lanthanum zirconium oxide La$_4$Zr$_3$O$_{12}$ [P1, #1], Ni atom occupying a Zr lattice site, lattice site 1a (0.84 0.7 0.46), growth environment most favourable for its incorporation
functional: r²SCAN with HSE06 band edges
formation energy in the +4 charge state with the Fermi level at the valence band maximum: -1.98 eV
formation energy in the +3 charge state with the Fermi level at the valence band maximum: -1.40 eV
formation energy in the +2 charge state with the Fermi level at the valence band maximum: -0.21 eV
formation energy in the +1 charge state with the Fermi level at the valence band maximum: 0.91 eV

intermetallic Y$_2$AuAl [Amm2, #38], 197Au Mössbauer spectroscopy
functional: DFT-r2SCAN
QS(Au): 3.45 mm/s
electric field gradient (EFG) V$_{zz}$ at gold nuclei: 32.5 ×10²¹ V/m²
quadrupole asymmetry parameter for gold: 0.03

intermetallic Au$_2$AgAl [I4/mmm, #139]
functional: DFT-r2SCAN
electric field gradient (EFG) V$_{zz}$ at gold nuclei: 3.91 ×10²¹ V/m²
quadrupole asymmetry parameter for gold: 0.00
Au quadrupolar coupling magnitude: 51.7 MHz
highest Au NQR frequency: 25.8 MHz

terbium cobalt boride Tb$_2$Co$_7$B$_3$ [P6/mmm, #191]
functional: DFT-r2SCAN
resistivity–mean free path product along the worst axis: 31.1 ×10⁻¹⁶ Ω m²
current spin polarization: 23 %

scandium cobalt iridium boride ScCoIr$_2$B$_2$ [Cmmm, #65]
functional: DFT-r2SCAN
electric field gradient (EFG) V$_{zz}$ at iridium nuclei: 18.2 ×10²¹ V/m²
quadrupole asymmetry parameter for iridium: 0.71
Ir quadrupolar coupling magnitude: 358 MHz
highest Ir NQR frequency: 194 MHz

intermetallic Cu$_2$IrIn [P4/mmm, #123], 193Ir Mössbauer spectroscopy
functional: DFT-r2SCAN
QS(Ir): -1.84 mm/s
electric field gradient (EFG) V$_{zz}$ at iridium nuclei: -11.9 ×10²¹ V/m²
quadrupole asymmetry parameter for iridium: 0.00

AgTcO$_4$F [P-1, #2]
functional: r²SCAN+rVV10
electron band mass: 9.00 mₑ

sodium zinc arsenide NaZn$_4$As$_3$ [R-3m, #166]
functional: HSE06 + SOC
intrinsic Seebeck coefficient at 300 K: -246 uV/K

Fe$_2$As$_3$S [Pm, #6]
functional: r²SCAN + SOC
MAE per unit volume: 0.038 MJ/m³
magnetic anisotropy energy (MAE): 0.011 meV per magnetic atom

barium silver manganese sulfide BaAg$_2$MnS$_4$ [I222, #23]
functional: DFT-r2SCAN
root-mean-square displacement of manganese atoms along a at 298 K: 0.181 Å
Mn rms displacement from equilibrium along b, ⟨u_b²⟩^(1/2), at 298 K: 0.106 Å
√⟨u_c²⟩ of Mn at 298 K: 0.112 Å
root-mean-square displacement of sulfur atoms along a at 298 K: 0.120 Å
S rms displacement from equilibrium along b, ⟨u_b²⟩^(1/2), at 298 K: 0.121 Å
√⟨u_c²⟩ of S at 298 K: 0.150 Å

Sr$_2$P$_7$I [P2$_1$3, #198]
functional: r²SCAN+rVV10 and r²SCAN
effective mass of the hole polaron: 4.5 mₑ

orthorhombic Cu$_2$GeTe$_3$(121) on top of trigonal GaPO$_4$(10-10)
functional: r²SCAN+rVV10
remark: this method failed a lab check: work of separation
interfacial work of separation: 0.38 J m⁻²

BiZn2SbO6 [R3]
functional: DFT-r2SCAN
rms vibrational amplitude of bismuth along a single axis at T = 0 K: 0.032 Å
rms vibrational amplitude of zinc along a single axis at T = 0 K: 0.046 Å
rms vibrational amplitude of antimony along a single axis at T = 0 K: 0.031 Å
rms vibrational amplitude of oxygen along a single axis at T = 0 K: 0.059 Å

intermetallic TiNi$_2$Rh [P4/mmm, #123]
functional: r²SCAN + SOC
MAE per unit volume: -0.18 MJ/m³
magnetic anisotropy energy (MAE): -0.027 meV per magnetic atom

intermetallic Ag$_4$Au$_2$Bi$_3$ [C2/m, #12], 197Au Mössbauer spectroscopy
functional: DFT-r2SCAN
QS(Au): 1.42 mm/s
electric field gradient (EFG) V$_{zz}$ at gold nuclei: 13.4 ×10²¹ V/m²
quadrupole asymmetry parameter for gold: 0.13

intermetallic BaIrGa$_4$ [Pmma, #51]
functional: DFT-r2SCAN
electric field gradient (EFG) V$_{zz}$ at iridium nuclei: 5.03 ×10²¹ V/m²
quadrupole asymmetry parameter for iridium: 0.34

indium iridium oxide In$_2$Ir$_2$O$_7$ [Fd-3m, #227]
functional: DFT-r2SCAN
N(E$_F$) including spin-orbit coupling: 0.30 per eV per atom

Ni$_2$In/InGaP$_2$(110) contact
functional: DFT-r2SCAN
interfacial energy γ: 0.35 J m⁻²

palladium germanide Pd$_8$Ge [I4/mmm, #139]
functional: DFT-r2SCAN
width of the photon-energy range with hyperbolic dispersion: 0.00 eV

NiRh6Ga [C2/m]
functional: r²SCAN + SOC
Ni orbital magnetic moment (spin quantization axis along [1 0 0.48]): 0.078 μB

LaNi4B [P6/mmm]
functional: DFT-r2SCAN
energy of the lowest plasmon mode: 19.88 eV

La6RuIr2Cl3 [C2/m]
functional: r²SCAN+rVV10
Ir quadrupolar coupling magnitude: 434 MHz
highest Ir NQR frequency: 217 MHz

intermetallic WRh$_2$Pt$_4$ [C2/m, #12]
functional: DFT-r2SCAN
quadrupole asymmetry parameter for tungsten: 0.38

magnesium orthosilicate (Mg$_2$SiO$_4$) [Cmc2$_1$, #36], Si self-interstitial, optimal growth conditions for forming the defect
functional: r²SCAN with HSE06 band edges
remark: further charges may be stable
formation energy in the +4 charge state with the Fermi level at the valence band maximum: -8.28 eV
formation energy in the +3 charge state with the Fermi level at the valence band maximum: -5.00 eV
formation energy in the +2 charge state with the Fermi level at the valence band maximum: -2.57 eV
formation energy in the +1 charge state with the Fermi level at the valence band maximum: 2.65 eV
formation energy in the 0 charge state with the Fermi level at the valence band maximum: 7.22 eV